crystal; case; theory; remark; result
SiIOC(CH3)(CHC(CH3)(O))* → SiOC(CH3)(CHC(CH3)(O))* + I* on the Si-terminated PtSi(011) surface (b < a < c); -; harmonic transition-state theory on optB88-vdW//rev-vdW-DF2; the same calculation in rev-vdW-DF2 missed its lab check on barriers; "log10 of the forward rate constant in s⁻¹ at 200 °C 9.3; log10 of the forward rate constant in s⁻¹ at 300 °C 9.8; log10 of the forward rate constant in s⁻¹ at 400 °C 10.2; log10 kb (s⁻¹ per site, unit coverages) at 300 °C 9.5"
CH3CH* dissociation into CH3* and CH* on Pt(111); -; harmonic transition-state theory on r²SCAN+rVV10//rev-vdW-DF2; the same calculation in rev-vdW-DF2 missed its lab check on barriers; "log10 of the forward rate constant in s⁻¹ at 200 °C 1.4; log10 of the forward rate constant in s⁻¹ at 300 °C 3.4; log10 of the forward rate constant in s⁻¹ at 400 °C 4.9; log10 kb (s⁻¹ per site, unit coverages) at 300 °C -2.2"
reaction Mo(N(CH3)2)2* → Mo(CH3NCH2)(N(CH3)2)* + H* on Mo(111); -; harmonic transition-state theory on RPBE//rev-vdW-DF2; -; "log10 of the forward rate constant in s⁻¹ at 200 °C 8.3; log10 of the forward rate constant in s⁻¹ at 300 °C 9.1; log10 of the forward rate constant in s⁻¹ at 400 °C 9.7; log10 kb (s⁻¹ per site, unit coverages) at 300 °C 7.7"
fragmentation of adsorbed Ru(PF3)2 into Ru(PF3) and PF3 adspecies on Al-terminated RuAl(100); -; harmonic transition-state theory on optB88-vdW//rev-vdW-DF2; the same calculation in rev-vdW-DF2 missed its lab check on barriers; "log10 of the forward rate constant in s⁻¹ at 200 °C -5.7; log10 of the forward rate constant in s⁻¹ at 300 °C -2.2; log10 of the forward rate constant in s⁻¹ at 400 °C 0.2"
the reaction CH3C(C)CCCH3* → 2 CH3CC* on Ru(10-11); -; harmonic transition-state theory on r²SCAN+rVV10//rev-vdW-DF2; the same calculation in rev-vdW-DF2 missed its lab check on barriers; "log10 of the forward rate constant in s⁻¹ at 200 °C 5.3; log10 of the forward rate constant in s⁻¹ at 300 °C 6.8; log10 of the forward rate constant in s⁻¹ at 400 °C 7.8; log10 kb (s⁻¹ per site, unit coverages) at 300 °C 1.4"
H-transfer step from adsorbed CH3NCH2 to the Rh(111) surface, CH3NCH2* → CH3NCH* + H*; -; harmonic transition-state theory on r²SCAN+rVV10//rev-vdW-DF2; "the same calculation in rev-vdW-DF2 missed its lab check on barriers; the slab's lower magnetic state isn't used"; "log10 of the forward rate constant in s⁻¹ at 200 °C 10.7; log10 of the forward rate constant in s⁻¹ at 300 °C 11.2; log10 of the forward rate constant in s⁻¹ at 400 °C 11.5; log10 kb (s⁻¹ per site, unit coverages) at 300 °C 6.5; log10 of the reaction probability per incident gas molecule at 300 °C 0.0"
C2H6* ⟶ C2H5* + H* at the Al-terminated (110) facet of γ-phase TiAl; -; harmonic transition-state theory on rev-vdW-DF2; this method missed its lab check on barriers; "log10 of the forward rate constant in s⁻¹ at 200 °C -2.5; log10 of the forward rate constant in s⁻¹ at 300 °C -0.1; log10 of the forward rate constant in s⁻¹ at 400 °C 1.6; log10 of the reaction probability per incident gas molecule at 300 °C -12.4"
formation of 2 CH3CC* from CH3C(C)C(C)CH3* on the Ru/Si termination of CsCl-type RuSi(110); -; harmonic transition-state theory on r²SCAN+rVV10//rev-vdW-DF2; the same calculation in rev-vdW-DF2 missed its lab check on barriers; "log10 of the forward rate constant in s⁻¹ at 200 °C -6.2; log10 of the forward rate constant in s⁻¹ at 300 °C -2.6; log10 of the forward rate constant in s⁻¹ at 400 °C 0.0; log10 kb (s⁻¹ per site, unit coverages) at 300 °C 3.3"
*PF2 → *PF + *F on t-MoSi2(112) (tetragonal phase, Si-terminated); -; harmonic transition-state theory on r²SCAN+rVV10//rev-vdW-DF2; the same calculation in rev-vdW-DF2 missed its lab check on barriers; "log10 of the forward rate constant in s⁻¹ at 200 °C 4.3; log10 of the forward rate constant in s⁻¹ at 300 °C 5.7; log10 of the forward rate constant in s⁻¹ at 400 °C 6.7; log10 kb (s⁻¹ per site, unit coverages) at 300 °C -7.8"
surface reaction SiClN(C(CH3)(NCH3))(CH3)(ads) → Me-amd(ads) + SiCl(ads) on RhSi(011) (MnP structure, Si termination, b < a < c); Me-amd: N,N'-dimethylacetamidinate; harmonic transition-state theory on optB88-vdW//rev-vdW-DF2; the same calculation in rev-vdW-DF2 missed its lab check on barriers; "log10 of the forward rate constant in s⁻¹ at 200 °C 6.0; log10 of the forward rate constant in s⁻¹ at 300 °C 7.2; log10 of the forward rate constant in s⁻¹ at 400 °C 8.1"
the reaction H2O* + O* → 2 OH* on Ir(211); -; harmonic transition-state theory on rev-vdW-DF2; this method missed its lab check on barriers; "log10 of the forward rate constant in site⁻¹ s⁻¹ at 200 °C and unit coverages 9.3; log10 of the forward rate constant in site⁻¹ s⁻¹ at 300 °C and unit coverages 9.7; log10 of the forward rate constant in site⁻¹ s⁻¹ at 400 °C and unit coverages 10.0; log10 kb (s⁻¹ per site, unit coverages) at 300 °C 7.1"
the reaction Co(CO)3(NO)* → Co(CO)2(NO)* + CO* on Si-terminated CoSi2(111) precovered with 16.1 Si per nm²; 1.12 nm² cell; harmonic transition-state theory on RPBE//rev-vdW-DF2; the reactant is unbound in this method, so this means little; "log10 of the forward rate constant in s⁻¹ at 200 °C 2.4; log10 of the forward rate constant in s⁻¹ at 300 °C 4.3; log10 of the forward rate constant in s⁻¹ at 400 °C 5.7"
F-transfer step from adsorbed CoF2 to the Co(0001) surface, CoF2* → CoF* + F*; -; harmonic transition-state theory on RPBE//rev-vdW-DF2; -; "log10 of the forward rate constant in s⁻¹ at 200 °C 10.7; log10 of the forward rate constant in s⁻¹ at 300 °C 11.2; log10 of the forward rate constant in s⁻¹ at 400 °C 11.6; log10 kb (s⁻¹ per site, unit coverages) at 300 °C 8.9"
the reaction WOI3* → WI3* + O* on Si-terminated tetragonal WSi2(112); -; harmonic transition-state theory on optB88-vdW//rev-vdW-DF2; "the same calculation in rev-vdW-DF2 missed its lab check on barriers; the surface itself rearranges; the saddle has no imaginary mode on a rigid slab"; "log10 of the forward rate constant in s⁻¹ at 200 °C 10.2; log10 of the forward rate constant in s⁻¹ at 300 °C 10.6; log10 of the forward rate constant in s⁻¹ at 400 °C 10.9; log10 kb (s⁻¹ per site, unit coverages) at 300 °C 2.6"
H-transfer step from adsorbed HN(CH3)2 to the Cu(111) surface, HN(CH3)2* → N(CH3)2* + H*; -; harmonic transition-state theory on r²SCAN+rVV10//rev-vdW-DF2; the same calculation in rev-vdW-DF2 missed its lab check on barriers; "log10 of the forward rate constant in s⁻¹ at 200 °C -1.3; log10 of the forward rate constant in s⁻¹ at 300 °C 1.3; log10 of the forward rate constant in s⁻¹ at 400 °C 3.1; log10 kb (s⁻¹ per site, unit coverages) at 300 °C 5.2; log10 of the reaction probability per incident gas molecule at 300 °C -6.7"
decomposition of adsorbed Mo(NH2)(CO)3 to adsorbed Mo(CO)3 and NH2 over the Mo/N-terminated (001) surface of β-Mo2N; -; harmonic transition-state theory on r²SCAN+rVV10//rev-vdW-DF2; the same calculation in rev-vdW-DF2 missed its lab check on barriers; "log10 of the forward rate constant in s⁻¹ at 200 °C 4.7; log10 of the forward rate constant in s⁻¹ at 300 °C 6.2; log10 of the forward rate constant in s⁻¹ at 400 °C 7.2; log10 kb (s⁻¹ per site, unit coverages) at 300 °C 8.4"
reaction TiCp(NH)* → Ti(NH)* + (Cp)* on N/Ti-terminated TiN(100); -; harmonic transition-state theory on optB88-vdW//rev-vdW-DF2; the same calculation in rev-vdW-DF2 missed its lab check on barriers; "log10 of the forward rate constant in s⁻¹ at 200 °C -7.1; log10 of the forward rate constant in s⁻¹ at 300 °C -3.5; log10 of the forward rate constant in s⁻¹ at 400 °C -0.9; log10 kb (s⁻¹ per site, unit coverages) at 300 °C 11.2"
Al(CH3CH(CH2)CH3)3* → Al(CH3CH(CH2)CH3)2* + CH3CH(CH2)CH3* on the Al/Sc-terminated Al3Sc(111) surface; -; harmonic transition-state theory on rev-vdW-DF2; this method missed its lab check on barriers; "log10 of the forward rate constant in s⁻¹ at 200 °C 8.9; log10 of the forward rate constant in s⁻¹ at 300 °C 9.4; log10 of the forward rate constant in s⁻¹ at 400 °C 9.7; log10 kb (s⁻¹ per site, unit coverages) at 300 °C 5.4; log10 of the reaction probability per incident gas molecule at 300 °C 0.0"
decomposition of chemisorbed or physisorbed SiH2Cl to surface-bound SiH2 and Cl on Co/Si-terminated CoSi(100); -; harmonic transition-state theory on rev-vdW-DF2; this method missed its lab check on barriers; "log10 of the forward rate constant in s⁻¹ at 200 °C 11.6; log10 of the forward rate constant in s⁻¹ at 300 °C 11.8; log10 of the forward rate constant in s⁻¹ at 400 °C 12.0; log10 kb (s⁻¹ per site, unit coverages) at 300 °C 12.9"
AlHI2_ads → AlHI_ads + I_ads on aluminum-terminated Al3Ti(110); -; harmonic transition-state theory on rev-vdW-DF2; this method missed its lab check on barriers; "log10 of the forward rate constant in s⁻¹ at 200 °C 9.8; log10 of the forward rate constant in s⁻¹ at 300 °C 10.3; log10 of the forward rate constant in s⁻¹ at 400 °C 10.6; log10 kb (s⁻¹ per site, unit coverages) at 300 °C 12.3; log10 of the reaction probability per incident gas molecule at 300 °C 0.0"
conversion of IrCl(CO)3* + SiI3* into Ir(CO)3* + SiClI3* on the Si-terminated IrSi(011) slab (bulk cell with b < a < c); -; harmonic transition-state theory on RPBE//rev-vdW-DF2; further bonds break past the saddle; "log10 of the forward rate constant in site⁻¹ s⁻¹ at 200 °C and unit coverages -3.4; log10 of the forward rate constant in site⁻¹ s⁻¹ at 300 °C and unit coverages -0.6; log10 of the forward rate constant in site⁻¹ s⁻¹ at 400 °C and unit coverages 1.3; log10 kb (s⁻¹ per site, unit coverages) at 300 °C 8.2"
reaction BC* → B* + C* on Al-terminated θ-CuAl2(001); -; harmonic transition-state theory on rev-vdW-DF2; "this method missed its lab check on barriers; the saddle has no imaginary mode on a rigid slab; the barrier may be too low, as DFT didn't follow the whole path"; "log10 of the forward rate constant in s⁻¹ at 200 °C -5.8; log10 of the forward rate constant in s⁻¹ at 300 °C -2.5; log10 of the forward rate constant in s⁻¹ at 400 °C -0.2; log10 kb (s⁻¹ per site, unit coverages) at 300 °C 2.6"
decomposition of chemisorbed or physisorbed CH3CCHC(CH2)O to surface-bound CH3CCHCCH2 and O on Al/Co-terminated CoAl(110); -; harmonic transition-state theory on rev-vdW-DF2; this method missed its lab check on barriers; "log10 of the forward rate constant in s⁻¹ at 200 °C 8.4; log10 of the forward rate constant in s⁻¹ at 300 °C 9.3; log10 of the forward rate constant in s⁻¹ at 400 °C 9.9; log10 kb (s⁻¹ per site, unit coverages) at 300 °C 2.6"
the reaction Al(CH3)F* → Al(CH3)* + F* on Al-terminated Al3Ta(110); -; harmonic transition-state theory on r²SCAN+rVV10//rev-vdW-DF2; the same calculation in rev-vdW-DF2 missed its lab check on barriers; "log10 of the forward rate constant in s⁻¹ at 200 °C 5.6; log10 of the forward rate constant in s⁻¹ at 300 °C 7.0; log10 of the forward rate constant in s⁻¹ at 400 °C 8.1; log10 kb (s⁻¹ per site, unit coverages) at 300 °C 13.1"
elementary step CNH2* → CNH* + H* on the Si-terminated (210) surface of TiSi (cell with b < c < a); -; harmonic transition-state theory on optB88-vdW//rev-vdW-DF2; the same calculation in rev-vdW-DF2 missed its lab check on barriers; "log10 of the forward rate constant in s⁻¹ at 200 °C 3.3; log10 of the forward rate constant in s⁻¹ at 300 °C 5.1; log10 of the forward rate constant in s⁻¹ at 400 °C 6.4; log10 kb (s⁻¹ per site, unit coverages) at 300 °C 6.2"
formation of Ta(HBr)(NH2)Br2* from Ta(NH3)Br3* on the N-terminated (10-11) facet of ε-phase TaN; -; harmonic transition-state theory on rev-vdW-DF2; "this method missed its lab check on barriers; only an estimate, as no saddle converged"; "log10 of the forward rate constant in s⁻¹ at 200 °C -6.2; log10 of the forward rate constant in s⁻¹ at 300 °C -2.9; log10 of the forward rate constant in s⁻¹ at 400 °C -0.7; log10 of the reverse rate constant in s⁻¹ at 300 °C 9.3"
decomposition of chemisorbed or physisorbed CH3NH to surface-bound CH3N and H on Al/Ni-terminated NiAl(110); -; harmonic transition-state theory on optB88-vdW//rev-vdW-DF2; the same calculation in rev-vdW-DF2 missed its lab check on barriers; "log10 of the forward rate constant in s⁻¹ at 200 °C 6.3; log10 of the forward rate constant in s⁻¹ at 300 °C 7.5; log10 of the forward rate constant in s⁻¹ at 400 °C 8.4; log10 kb (s⁻¹ per site, unit coverages) at 300 °C 4.0"
NiO(Me-amd)* → Ni(Me-amd)* + O* on Ni(111); Me-amd: N,N'-dimethylacetamidinate; harmonic transition-state theory on rev-vdW-DF2; this method missed its lab check on barriers; "log10 of the forward rate constant in s⁻¹ at 200 °C 8.7; log10 of the forward rate constant in s⁻¹ at 300 °C 9.5; log10 of the forward rate constant in s⁻¹ at 400 °C 10.0; log10 kb (s⁻¹ per site, unit coverages) at 300 °C 11.7"
reaction CH3N* → CH3* + N* on Si-terminated ZrSi2(021) (axes c < a < b); -; harmonic transition-state theory on RPBE//rev-vdW-DF2; -; "log10 of the forward rate constant in s⁻¹ at 200 °C -6.7; log10 of the forward rate constant in s⁻¹ at 300 °C -3.2; log10 of the forward rate constant in s⁻¹ at 400 °C -0.7; log10 kb (s⁻¹ per site, unit coverages) at 300 °C -8.8"
elementary step Nb(CH3)3Cl2(ads) + Si(ads) → Nb(CH3)3Cl(ads) + SiCl(ads) on the Si-terminated (10-12) surface of NbSi2; -; harmonic transition-state theory on optB88-vdW//rev-vdW-DF2; "the same calculation in rev-vdW-DF2 missed its lab check on barriers; the saddle has no imaginary mode on a rigid slab"; "log10 of the forward rate constant in site⁻¹ s⁻¹ at 200 °C and unit coverages 5.6; log10 of the forward rate constant in site⁻¹ s⁻¹ at 300 °C and unit coverages 6.8; log10 of the forward rate constant in site⁻¹ s⁻¹ at 400 °C and unit coverages 7.6; log10 kb (s⁻¹ per site, unit coverages) at 300 °C 2.4"